| crystal | symmetry | functional | single-crystal elastic constant C44 [GPa] | ν<sub>H</sub> | Vickers hardness predicted by an empirical model [GPa] | longitudinal wave speed c<sub>L</sub> in a polycrystal [km/s] | transverse elastic wave velocity in the polycrystal [km/s] | Debye temperature derived from elastic moduli [K] |
|---|---|---|---|---|---|---|---|---|
| In<sub>3</sub>Al<sub>4</sub>P<sub>4</sub>As<sub>3</sub> | No. 160 | GFN1-xTB (tight binding) | 17.95 | 0.347 | 3.292 | 4.777 | 2.313 | 270.9 |